{"formula": "copper", "sg": "Fm3̄m", "case": "shear plane (111), shear direction [112̄], isotropic tension held at 2 GPa, remaining stresses relaxed, with the hydrostatically expanded crystal as the stress and strain reference", "xc": "r2SCAN", "distance between the Cu-Cu neighbours that the load stretches most (at 0% shear strain) [Å]": 2.537, "distance between the Cu-Cu neighbours that the load stretches most (at 1.4% shear strain) [Å]": 2.552, "distance between the Cu-Cu neighbours that the load stretches most (at 3.5% shear strain) [Å]": 2.574, "distance between the Cu-Cu neighbours that the load stretches most (at 7% shear strain) [Å]": 2.612, "distance between the Cu-Cu neighbours that the load stretches most (at 10.5% shear strain) [Å]": 2.651, "distance between the Cu-Cu neighbours that the load stretches most (at 11.4% shear strain) [Å]": 2.661}